Relaxed structures from a DFT study of these cases:
- interstitial F in Ti2CN (I41/amd); F takes a site of N and pushes that atom out
- a neutral C vacancy in Ti2CN (I41/amd); reconstructed, with one N atom moved from its own site to a site of C
- F trapped at a vacancy of C in Ti2CN (I41/amd)
- a neutral N vacancy in Ti2CN (I41/amd)
- F trapped at a vacancy of N in Ti2CN (I41/amd)
- a neutral Ti vacancy in Ti2CN (I41/amd)
- F trapped at a vacancy of Ti in Ti2CN (I41/amd)
- F migration by the interstitial mechanism in Ti2CN (I41/amd); at rest F takes a site of N and pushes that atom out

They can include metastable forms, forms that only their symmetry keeps from distorting, and reference structures, such as a clean host or a free molecule. Many lattices were held, and may come from another functional. Learned potentials proposed many of the starting structures, and made any amorphous part.

A supercell (31 C, 1 F, 32 N and 64 Ti atoms), relaxed in r2SCAN:
128
Lattice="-8.5547 -8.5547 0 8.5547 -8.5547 0 0 8.5547 8.5935" pbc="T T T"
Ti -0.01 -14.967 0.048
Ti -4.277 -10.7 0.024
N -2.139 -10.691 0.001
Ti 0.003 -10.702 0.026
Ti 4.284 -10.684 0.035
N 6.423 -10.668 0.016
C -4.28 -8.555 0
C -0.004 -8.555 0.001
C 4.288 -8.555 0.008
Ti -4.277 -6.411 0.024
N -2.139 -6.419 0.001
Ti 0.003 -6.409 0.026
Ti 4.284 -6.426 0.035
N 6.423 -6.442 0.016
Ti -0.01 -2.143 0.048
N -0.007 -0.001 0.011
Ti 0.034 -12.826 2.129
C -4.275 -10.691 2.148
C -0.002 -10.69 2.15
N -6.411 -8.555 2.135
Ti -4.282 -8.555 2.126
N -2.139 -8.555 2.147
Ti 0.004 -8.555 2.127
N 2.131 -8.555 2.14
Ti 4.094 -8.555 2.13
F 6.433 -8.555 2.129
C -4.275 -6.419 2.148
C -0.002 -6.42 2.15
C 4.29 -6.431 2.148
N -6.416 -4.278 2.149
Ti -4.312 -4.286 2.127
Ti 0.034 -4.285 2.129
N 2.139 -4.278 2.149
Ti 4.243 -4.269 2.127
C -4.264 -2.125 2.148
C -0.014 -2.12 2.146
Ti 0.191 -0.001 2.128
C -0.014 2.119 2.146
Ti -2.139 -10.707 2.174
Ti 2.125 -10.732 2.172
Ti -6.403 -6.378 2.171
Ti -2.139 -6.403 2.174
Ti 2.126 -6.379 2.172
Ti 6.414 -6.232 2.169
N -2.139 -4.289 2.157
N 6.416 -4.267 2.157
Ti -2.14 -2.323 2.169
Ti 2.152 -2.178 2.171
C -2.138 -10.689 4.296
Ti 0.001 -10.704 4.27
Ti -2.138 -8.555 4.313
N -0.001 -8.555 4.31
Ti 2.122 -8.555 4.34
Ti -4.278 -6.409 4.274
C -2.139 -6.422 4.296
Ti 0.001 -6.407 4.27
C 2.137 -6.416 4.299
Ti 4.289 -6.425 4.261
C 6.416 -6.424 4.284
Ti -6.416 -4.277 4.335
N -4.28 -4.282 4.301
Ti -2.138 -4.285 4.342
N 0.002 -4.283 4.303
Ti 2.138 -4.278 4.335
N 4.275 -4.274 4.301
Ti 6.416 -4.271 4.342
C -6.418 -2.14 4.299
Ti -4.266 -2.131 4.261
C -2.139 -2.131 4.285
Ti -0.01 -2.129 4.259
C 2.141 -2.14 4.298
Ti 4.276 -2.146 4.274
N -4.264 -0.001 4.285
N -0.01 -0.001 4.275
Ti 2.155 -0.001 4.34
N 4.279 0 4.296
Ti -0.011 2.128 4.259
C 2.141 2.139 4.298
N 0.002 4.282 4.303
Ti -2.14 -0.001 4.449
C -2.136 -8.555 6.441
Ti 0.019 -8.555 6.449
N -4.281 -6.414 6.441
Ti -2.137 -6.398 6.412
N 0.002 -6.423 6.45
Ti 2.138 -6.409 6.421
C -2.138 -4.279 6.448
C 2.138 -4.277 6.446
Ti -2.138 -2.162 6.438
Ti 6.418 -2.158 6.412
N -8.552 -2.133 6.449
Ti -6.416 -2.147 6.421
Ti 2.137 -2.148 6.421
N 4.274 -2.141 6.441
C -6.418 -0.001 6.446
C -2.138 -0.001 6.449
C 2.136 -0.001 6.443
Ti 4.259 -0.001 6.45
Ti 2.137 2.147 6.42
Ti -2.138 2.161 6.438
C -2.138 4.278 6.448
C 2.138 4.276 6.446
Ti -4.282 -4.279 6.469
Ti 0.004 -4.28 6.47
Ti 4.273 -4.277 6.469
N -4.279 -2.141 6.45
N 0.002 -2.141 6.451
Ti -4.293 0 6.476
Ti 0.014 -0.001 6.479
N -4.279 2.14 6.45
N 0.002 2.139 6.451
Ti 0.005 4.279 6.47
Ti 6.404 -0.001 8.428
Ti -6.395 0 8.539
Ti 2.13 -0.001 8.547
Ti -2.141 -4.264 8.553
C 0.001 -4.283 8.593
Ti 2.14 -4.276 8.555
N -6.42 -2.133 8.59
N 2.134 -2.141 8.589
Ti -2.142 -0.001 8.578
N -6.42 2.132 8.59
N 2.134 2.14 8.589
C -4.279 4.276 8.592
Ti -2.141 4.263 8.553
C 0.001 4.282 8.593
Ti 2.14 4.275 8.555
C 4.276 4.278 8.592

A supercell (31 C, 1 F, 32 N and 64 Ti atoms), relaxed in r2SCAN:
128
Lattice="-8.5547 -8.5547 0 8.5547 -8.5547 0 0 8.5547 8.5935" pbc="T T T"
Ti 0.034 -14.952 0.032
C -4.276 -12.83 0
C -0.003 -12.836 0.001
Ti -4.282 -10.696 0.024
N -2.14 -10.694 0.002
Ti 0.004 -10.699 0.026
N 2.131 -10.694 0.009
Ti 4.093 -10.697 0.02
C -4.282 -8.557 0
C -0.002 -8.556 0
C 4.296 -8.568 -0.001
N -6.422 -6.422 0
Ti -4.313 -6.422 0.023
Ti 0.033 -6.42 0.025
N 2.137 -6.417 0
Ti 4.24 -6.407 0.023
C -4.263 -4.262 0
C -0.013 -4.258 0.001
Ti 0.187 -2.154 0.03
F -2.115 -2.115 0.003
N 2.144 -2.135 0.009
N -0.022 -0.022 0
Ti 0.003 -12.835 2.127
C -4.274 -10.693 2.147
C -0.005 -10.693 2.148
C 4.28 -10.694 2.139
Ti -4.281 -8.551 2.126
N -2.139 -8.557 2.147
Ti 0.002 -8.553 2.125
Ti 4.287 -8.567 2.114
C -4.28 -6.418 2.15
Ti -4.27 -4.266 2.115
N -2.139 -4.26 2.134
Ti -0.008 -4.265 2.116
Ti 4.273 -4.282 2.126
N 6.415 -4.276 2.148
C -0.003 -2.136 2.138
N -2.132 -0.021 2.125
Ti -0.011 -0.016 2.115
N 2.134 0.001 2.145
C 0 2.134 2.146
Ti -2.14 -10.694 2.164
Ti 2.127 -10.694 2.195
N 2.133 -8.553 2.153
Ti -6.417 -6.417 2.186
Ti -2.14 -6.428 2.19
C 0.001 -6.419 2.151
Ti 2.138 -6.417 2.188
C 4.275 -6.415 2.15
Ti 6.415 -6.404 2.189
N -6.421 -4.281 2.153
N 2.143 -4.281 2.154
Ti 2.149 -2.139 2.196
Ti -2.14 -2.141 2.304
C -2.14 -10.694 4.291
Ti 0.013 -10.697 4.263
N -4.281 -8.553 4.291
N 0.001 -8.553 4.305
Ti -2.139 -8.534 4.304
Ti 2.136 -8.549 4.323
Ti -4.283 -6.415 4.273
C -2.139 -6.415 4.295
Ti 0.003 -6.413 4.272
C 2.137 -6.417 4.298
Ti 4.272 -6.418 4.274
Ti -6.419 -4.284 4.321
N -4.281 -4.28 4.3
Ti -2.139 -4.296 4.332
N 0.002 -4.282 4.303
Ti 2.138 -4.285 4.322
N 4.275 -4.28 4.292
Ti 6.416 -4.299 4.303
C -6.419 -2.139 4.3
Ti -4.297 -2.14 4.29
C -2.14 -2.139 4.303
Ti 0.017 -2.14 4.288
C 2.139 -2.139 4.299
Ti 4.262 -2.14 4.265
N -4.281 0.001 4.3
Ti -2.141 0.017 4.332
N 0.002 0.002 4.289
Ti 2.14 0.006 4.322
C -2.139 2.136 4.294
Ti 0.003 2.138 4.271
C 2.137 2.138 4.297
N 0.001 4.275 4.293
Ti 6.414 -2.14 6.29
C 2.134 -8.554 6.449
N -4.282 -6.412 6.441
Ti -2.138 -6.408 6.4
N 0.001 -6.421 6.449
Ti 2.136 -6.416 6.408
N 4.273 -6.42 6.441
C -2.139 -4.272 6.447
C 2.136 -4.279 6.445
Ti -6.402 -2.14 6.404
N -4.277 -2.139 6.445
Ti -2.139 -2.14 6.43
N -0.002 -2.139 6.446
Ti 2.121 -2.141 6.404
C -2.139 -0.005 6.447
C 2.135 0.001 6.444
Ti -2.138 2.132 6.4
N 0.001 2.134 6.442
Ti 2.136 2.139 6.407
C 2.139 4.275 6.444
Ti -0.016 -8.568 6.481
Ti -4.279 -4.284 6.468
Ti 0 -4.283 6.47
Ti 4.288 -4.267 6.48
N 4.289 -2.139 6.456
N 8.54 -2.132 6.465
Ti -4.278 0.006 6.467
Ti -0.001 0.004 6.47
Ti 4.289 -0.009 6.478
C 6.418 -0.007 6.46
C -2.139 4.285 6.459
Ti -0.012 4.29 6.482
N -2.136 -6.407 8.586
Ti -2.141 -4.291 8.569
Ti 2.126 -4.315 8.571
Ti -6.394 0.036 8.562
Ti -2.144 0.013 8.568
Ti 2.128 0.036 8.57
Ti 6.402 0.189 8.566
N -2.14 2.129 8.587
Ti -2.142 4.095 8.574
Ti 2.152 4.239 8.571

A supercell (32 C, 1 F, 31 N and 64 Ti atoms), relaxed in r2SCAN:
128
Lattice="-8.5547 -8.5547 0 8.5547 -8.5547 0 0 8.5547 8.5935" pbc="T T T"
Ti 0.033 -14.963 0.022
C -4.276 -12.83 0
C -0.002 -12.83 0
Ti -4.282 -10.694 0.022
N -2.139 -10.694 0.001
Ti 0.003 -10.694 0.023
N 2.13 -10.694 0.008
Ti 4.093 -10.694 0.02
C -4.276 -8.558 0
C -0.003 -8.557 0
C 4.29 -8.57 0
N -6.417 -6.416 -0.001
Ti -4.312 -6.424 0.022
Ti 0.033 -6.424 0.022
Ti 4.242 -6.408 0.022
C -4.264 -4.263 0
C -0.014 -4.263 0
F -2.14 -2.139 0.002
Ti 0.183 -2.139 0.02
N 2.146 -2.139 0.008
C -0.014 -0.015 0
N -2.139 -12.83 2.148
Ti 0.003 -12.836 2.124
C -4.273 -10.694 2.147
C -0.005 -10.694 2.147
C 4.279 -10.694 2.139
Ti -4.281 -8.551 2.124
N -2.139 -8.557 2.148
Ti 0.003 -8.551 2.124
Ti 4.285 -8.566 2.113
C -4.279 -6.418 2.149
C 0.001 -6.417 2.15
C 4.275 -6.415 2.15
Ti -4.27 -4.266 2.113
N -2.139 -4.259 2.134
Ti -0.009 -4.266 2.113
Ti 4.273 -4.282 2.124
C -0.003 -2.139 2.139
N -2.139 -0.019 2.134
Ti -0.009 -0.012 2.113
C 0.001 2.14 2.15
Ti -2.139 -10.694 2.162
Ti 2.127 -10.694 2.193
N 2.134 -8.553 2.153
Ti -6.417 -6.416 2.186
Ti -2.139 -6.428 2.188
Ti 2.138 -6.416 2.186
Ti 6.415 -6.404 2.188
N -6.421 -4.28 2.153
N 2.142 -4.28 2.153
Ti 2.149 -2.139 2.193
N 2.142 0.002 2.153
Ti -2.139 -2.139 2.303
N 0.001 -12.834 4.291
C -2.139 -10.694 4.291
Ti 0.013 -10.694 4.265
N -4.28 -8.553 4.291
N 0.001 -8.553 4.291
N 4.274 -8.553 4.3
Ti -2.139 -8.533 4.302
Ti 2.137 -8.549 4.321
Ti -4.282 -6.415 4.273
C -2.139 -6.415 4.295
Ti 0.003 -6.415 4.273
C 2.138 -6.416 4.297
Ti 4.272 -6.418 4.273
Ti -6.417 -4.284 4.321
N -4.281 -4.28 4.3
Ti -2.139 -4.296 4.331
N 0.002 -4.28 4.3
Ti 2.139 -4.284 4.321
N 4.275 -4.28 4.291
Ti 6.415 -4.299 4.302
C -6.418 -2.139 4.299
Ti -4.296 -2.139 4.29
C -2.139 -2.139 4.302
Ti 0.018 -2.139 4.29
C 2.139 -2.139 4.299
Ti 4.263 -2.139 4.265
Ti -2.139 0.018 4.33
N 0.002 0.002 4.3
Ti 2.139 0.006 4.321
C -2.139 2.137 4.295
Ti 0.003 2.137 4.273
C 2.138 2.138 4.297
Ti 6.415 -2.139 6.291
C 2.139 -8.554 6.443
N -4.281 -6.412 6.441
Ti -2.139 -6.409 6.401
N 0.002 -6.413 6.442
Ti 2.138 -6.416 6.407
N 4.274 -6.42 6.441
C -2.139 -4.272 6.446
C 2.137 -4.279 6.443
Ti -6.401 -2.139 6.404
N -4.276 -2.139 6.445
Ti -2.139 -2.139 6.43
N -0.002 -2.139 6.445
Ti 2.122 -2.139 6.405
C -2.139 -0.006 6.446
C 2.137 0.001 6.443
Ti -2.139 2.131 6.401
N 0.002 2.135 6.441
Ti 2.138 2.138 6.407
C 2.139 4.276 6.443
Ti -0.012 -8.565 6.481
Ti -4.278 -4.284 6.469
Ti 0 -4.284 6.469
Ti 4.288 -4.268 6.481
N 4.289 -2.139 6.456
N 8.542 -2.139 6.456
Ti -4.278 0.006 6.469
Ti 0 0.006 6.469
Ti 4.288 -0.01 6.481
C 6.415 -0.008 6.457
C -2.14 4.285 6.457
Ti -0.012 4.287 6.481
N -2.139 -6.406 8.586
Ti -2.139 -4.291 8.569
Ti 2.125 -4.315 8.57
Ti -6.404 0.037 8.57
Ti -2.139 0.013 8.569
Ti 2.125 0.037 8.57
Ti 6.415 0.183 8.574
N -2.14 2.128 8.586
N 2.138 2.138 8.593
Ti -2.139 4.094 8.573
Ti 2.151 4.24 8.57

A supercell (32 C, 1 F, 32 N and 63 Ti atoms), relaxed in r2SCAN:
128
Lattice="-8.5547 -8.5547 0 8.5547 -8.5547 0 0 8.5547 8.5935" pbc="T T T"
Ti 0 -14.958 0.015
C 0 -12.835 0.005
N -6.259 -10.699 0.001
Ti -4.229 -10.685 0.021
Ti 0 -10.69 0.004
Ti 4.23 -10.685 0.021
N 6.256 -10.696 0.002
Ti -4.293 -6.427 0.024
N -2.146 -6.411 0
Ti 0 -6.416 0.016
N 2.147 -6.411 0
Ti 4.294 -6.427 0.024
C -4.288 -4.287 0.002
C 4.29 -4.287 0.003
C 0.003 -4.341 0.098
Ti 0.001 -12.828 2.126
C 0.001 -10.691 2.118
Ti -4.279 -8.561 2.12
N -2.14 -8.551 2.146
Ti 0.001 -8.551 2.119
N 2.141 -8.551 2.146
Ti 4.28 -8.561 2.12
C -4.284 -6.421 2.149
C 4.285 -6.421 2.149
Ti -4.29 -4.276 2.136
Ti 4.291 -4.276 2.136
Ti -2.106 -2.151 2.131
Ti 2.107 -2.151 2.131
Ti 0.001 -0.054 2.075
N -2.131 -0.016 2.135
N 2.131 -0.016 2.135
C 0.001 2.127 2.146
C -4.267 -10.695 2.153
Ti -2.131 -10.69 2.162
Ti 2.132 -10.691 2.162
C 4.268 -10.695 2.153
Ti -6.425 -6.432 2.163
Ti -2.142 -6.408 2.17
C 0.001 -6.41 2.152
Ti 2.143 -6.408 2.171
Ti 6.426 -6.433 2.163
N -6.421 -4.282 2.152
N -2.147 -4.28 2.158
Ti 0.001 -4.277 2.22
N 2.148 -4.28 2.159
N 6.422 -4.282 2.152
C 0 -2.165 2.232
Ti 0.001 -10.667 4.225
C -2.146 -10.691 4.285
C 2.148 -10.691 4.285
N -4.28 -8.555 4.291
Ti -2.14 -8.555 4.31
Ti 2.141 -8.556 4.31
N 0 -8.544 4.274
Ti -4.282 -6.428 4.276
C -2.141 -6.418 4.302
Ti 0.001 -6.433 4.287
C 2.142 -6.418 4.302
Ti 4.283 -6.428 4.276
Ti -6.412 -4.272 4.315
N -4.28 -4.279 4.297
Ti -2.154 -4.275 4.327
N 0.001 -4.283 4.324
Ti 2.155 -4.275 4.327
N 4.281 -4.279 4.297
Ti 6.413 -4.272 4.315
Ti -4.277 -2.129 4.269
C -2.141 -2.14 4.3
Ti 0.001 -2.134 4.314
C 2.142 -2.14 4.3
Ti 4.278 -2.129 4.269
N -4.274 -0.001 4.291
Ti -2.131 -0.007 4.312
N 0 0.001 4.298
Ti 2.131 -0.007 4.312
C -2.136 2.137 4.298
Ti 0.001 2.124 4.268
C 2.137 2.137 4.298
N 0.001 4.266 4.309
N 0.001 -10.643 6.228
Ti -2.135 -6.431 6.43
N 0.001 -6.421 6.449
Ti 2.136 -6.431 6.43
C -2.138 -4.282 6.446
C 2.139 -4.282 6.446
Ti -6.442 -2.13 6.434
N -4.266 -2.137 6.439
Ti -2.141 -2.133 6.427
Ti 2.142 -2.133 6.427
N 4.267 -2.137 6.438
Ti 6.442 -2.13 6.433
C -6.42 -0.008 6.446
C -2.137 0.006 6.441
C 2.138 0.006 6.441
C 6.421 -0.008 6.446
N -4.279 2.137 6.447
N 4.28 2.138 6.447
Ti -2.136 2.15 6.425
N 0.001 2.154 6.444
Ti 2.137 2.15 6.425
Ti 0.001 4.333 6.426
Ti 0 -8.604 6.483
Ti -4.273 -4.27 6.462
Ti 0 -4.276 6.464
Ti 4.274 -4.27 6.462
N 0.001 -2.134 6.45
Ti -4.277 -0.006 6.472
Ti 0.001 0.005 6.464
Ti 4.278 -0.005 6.472
C -2.124 4.295 6.463
C 2.126 4.295 6.462
F -0.008 5.586 8.308
C 0 -8.527 8.584
N -2.135 -6.419 8.591
Ti -2.13 -4.281 8.573
Ti 2.131 -4.281 8.573
N -2.119 -2.134 8.585
N 2.12 -2.134 8.585
Ti -6.447 -0.071 8.577
Ti 6.447 -0.071 8.577
C -4.272 0.004 8.592
Ti -2.136 0.005 8.571
C 0 0.032 8.587
Ti 2.137 0.005 8.571
C 4.272 0.004 8.592
N -6.419 2.135 8.591
Ti -2.21 4.313 8.59
Ti 2.212 4.312 8.591

A supercell (32 C, 1 F, 32 N and 63 Ti atoms), relaxed in r2SCAN:
128
Lattice="-8.5547 -8.5547 0 8.5547 -8.5547 0 0 8.5547 8.5935" pbc="T T T"
F 0 -17.071 0.011
N -2.113 -14.994 -0.001
N 2.111 -14.994 -0.001
Ti -0.001 -14.832 0.028
C -4.257 -12.835 -0.001
C -0.001 -12.83 0.003
C 4.256 -12.835 -0.001
Ti -4.209 -10.708 0.017
Ti -0.001 -10.688 0.011
Ti 4.208 -10.708 0.017
C -0.001 -8.518 0.001
Ti -4.27 -6.401 0.022
N -2.129 -6.394 0.001
Ti -0.001 -6.415 0.036
N 2.127 -6.394 0.001
Ti 4.268 -6.401 0.022
C -0.001 -4.035 0.06
C 0 -2.907 0.789
C -0.001 -2.157 1.908
C -0.001 -10.691 2.128
N -2.135 -8.553 2.147
N 2.134 -8.553 2.147
Ti -4.251 -8.549 2.146
Ti -0.001 -8.549 2.143
Ti 4.249 -8.55 2.146
C -4.281 -6.419 2.148
C 4.279 -6.419 2.148
C 8.554 -6.43 2.133
Ti -4.309 -4.289 2.138
Ti 4.308 -4.289 2.138
Ti -2.21 -2.138 2.14
Ti 2.208 -2.138 2.14
N -2.116 -0.012 2.121
N 2.115 -0.012 2.121
Ti -0.001 -12.835 2.162
C -4.257 -10.695 2.152
Ti -2.134 -10.693 2.173
Ti 2.133 -10.693 2.173
C 4.255 -10.695 2.152
Ti -6.424 -6.434 2.157
Ti -2.153 -6.412 2.174
C -0.001 -6.436 2.154
Ti 2.151 -6.412 2.174
Ti 6.422 -6.434 2.158
N -6.422 -4.279 2.152
N -2.149 -4.283 2.161
N 2.148 -4.283 2.161
N 6.42 -4.279 2.152
Ti -0.001 -4.387 2.294
Ti -0.001 0.024 2.296
Ti -0.001 -10.718 4.247
N -0.001 -12.824 4.298
Ti -2.173 -8.564 4.306
N -0.001 -8.567 4.308
Ti 2.172 -8.564 4.306
Ti -4.282 -6.41 4.28
C -2.146 -6.424 4.308
Ti -0.001 -6.412 4.291
C 2.145 -6.424 4.308
Ti 4.281 -6.41 4.28
Ti -6.398 -4.27 4.321
N -4.284 -4.281 4.3
Ti -2.173 -4.279 4.323
N -0.001 -4.29 4.327
Ti 2.171 -4.279 4.323
N 4.283 -4.281 4.3
Ti 6.397 -4.27 4.321
Ti -0.001 -2.171 4.327
C -6.414 -2.141 4.293
Ti -4.281 -2.149 4.282
C -2.138 -2.143 4.278
C 2.137 -2.143 4.278
Ti 4.279 -2.149 4.282
C 6.412 -2.141 4.293
N -4.277 0 4.298
Ti -2.165 -0.008 4.315
N -0.001 -0.01 4.277
Ti 2.164 -0.008 4.315
N 4.276 0 4.298
C -2.137 2.141 4.3
C 2.136 2.141 4.3
Ti -0.001 2.152 4.296
Ti -0.001 -8.636 6.299
N -0.001 -10.673 6.37
Ti -2.124 -6.443 6.443
Ti 2.123 -6.443 6.443
C -2.136 -4.281 6.445
Ti -0.001 -4.271 6.435
C 2.135 -4.281 6.445
N -4.256 -2.137 6.434
Ti -2.145 -2.139 6.408
N -0.001 -2.136 6.419
Ti 2.144 -2.139 6.408
N 4.255 -2.137 6.434
Ti -4.259 0.003 6.439
C -2.132 0.009 6.441
Ti -0.001 0.011 6.431
C 2.131 0.009 6.441
Ti 4.258 0.003 6.439
N -4.273 2.138 6.447
N 4.272 2.138 6.447
Ti -2.128 2.167 6.433
Ti 2.127 2.167 6.433
Ti -0.001 4.347 6.402
N -0.001 -6.448 6.477
Ti -4.272 -4.278 6.458
Ti 4.27 -4.278 6.458
Ti -6.438 -2.132 6.455
Ti 6.436 -2.133 6.455
C -6.43 -0.011 6.464
C 6.429 -0.011 6.464
N -0.001 2.174 6.471
C -2.135 4.29 6.459
C 2.134 4.29 6.46
Ti -2.142 -4.264 8.561
Ti 2.141 -4.264 8.561
N -6.265 -2.107 8.574
N -2.11 -2.129 8.584
N 2.108 -2.129 8.584
N 6.263 -2.107 8.574
Ti -6.27 -0.08 8.568
Ti 6.268 -0.08 8.568
C -4.264 0.004 8.586
Ti -2.135 0.009 8.561
Ti 2.133 0.008 8.561
C 4.263 0.004 8.586
Ti -2.217 4.336 8.576
Ti 2.216 4.336 8.576
